Simulation summary

Within r2SCAN, PtPdCo6 in P-6m2, no. 187 is found to have a volume per atom of 11.9 Å^3/atom. Within diffusion Monte Carlo on cohesion (with LDA's fixed nodes), ZrLi2Br4Cl2 in Cc, no. 9 is found to have an E_coh (DMC) of 3.78 eV per atom. Within r²SCAN+rVV10, HgSeS2 in C2, no. 5 is found to have a volume per atom of 24.2 Å^3/atom. wurtzite AlN was studied in the RPA on formation and cohesion (on PBEsol's orbitals), where its RPA cohesive energy equals 5.56 eV per atom and its formation energy in the random phase approximation equals -1.55 eV per atom. In the lab, AlN (P63mc) shows a cohesive energy of 5.76 eV per atom (heats of formation) and a formation enthalpy of -80 kcal/mol, or -1.73 eV/atom (291 K). LaY3Be2O8 in P21 was studied in r2SCAN, where its ρ equals 5.74 g/cm^3, its decomposition energy (negative if stable) equals 56 meV/atom and its cohesive energy equals 6.86 eV per atom. Within r2SCAN, Re2W3Si3C in P6_3/mcm, no. 193 is found to have a magnetic moment of 0.00 μ_B/atom. In2S3 in R-3c, no. 167 was studied in derived from the RPA on formation and cohesion (on PBEsol's orbitals), where its RPA formation energy per S atom equals -1.14 eV. Within r²SCAN+rVV10, Lu2CTe in P-3m1, no. 164 is found to have a magnetic moment of 0.00 μ_B/atom. Within r2SCAN, Mn7Co3Ga2C2 in I4/mmm is found to have a calculated E_g of 0.00 eV. Within r²SCAN+U, Sn2FeSrO6 in P6_3/mcm, no. 193 is found to have a ρ of 5.30 g/cm^3 and a decomposition energy (negative if stable) of 58 meV/atom. Within r²SCAN+U, RuThFeO6 in P2_1/m, no. 11 is found to have a formation enthalpy of -2.27 eV per atom. Within r2SCAN, ZrPS in P4/nmm (no spin) is found to have a ρ of 5.02 g/cm^3, a cohesive energy of 5.42 eV per atom and an electronic density of states at the Fermi level N(E_F) of 0.315 per eV per atom. BeH3BO4 in P1, no. 1 was studied in r²SCAN+rVV10, where its ρ equals 2.46 g/cm^3, its decomposition energy (negative if stable) equals 93 meV/atom and its cohesive energy equals 5.04 eV per atom. GdNiSi in Pnma was studied in r2SCAN, where its modulus of rigidity equals 58.5 GPa and its tensile modulus equals 149 GPa. AuNaRb2F6 in Fm-3m, no. 225 was studied in r2SCAN, where its ρ equals 5.13 g/cm^3 and its cohesive energy equals 3.43 eV per atom. TlO in R-3m was studied in HSE06+D3, where its calculated E_g (direct) equals 1.13 eV, its ρ equals 11.45 g/cm^3 and its decomposition energy (negative if stable) equals 37 meV/atom. Within PBE, ZrBr in R3m, no. 160 is found to have a formation enthalpy of -0.81 eV per atom. Cs2FeSiO4 in Pc was studied in r²SCAN+U, where its largest local moment equals 3.34 Bohr magnetons, its saturation magnetization equals 0.00 T and its min(E_non-FM) − E_FM equals -2 meV per magnetic atom. Mg4NaAs3 in R-3m, no. 166 was studied in HSE06, where its calculated E_g equals 1.63 eV. Mo9H in I-4m2, no. 119 was studied in r2SCAN, where its modulus of rigidity equals 116 GPa and its tensile modulus equals 304 GPa. Within HSE06, DySI in Pmmn (remark: 4f levels left out) is found to have a calculated E_g (direct) of 3.40 eV. TaTi4N5 in I4/mmm, no. 139 was studied in r2SCAN, where its volume per atom equals 9.8 Å^3/atom. Within r2SCAN, Sr5CaPb3 in Imm2 is found to have a ρ of 4.78 g/cm^3, a decomposition energy (negative if stable) of 44 meV/atom and a cohesive energy of 2.86 eV per atom. SrBe(CN2)2 in I4/mcm was studied in r2SCAN, where its ρ equals 2.98 g/cm^3, its decomposition energy (negative if stable) equals 32 meV/atom and its cohesive energy equals 5.76 eV per atom.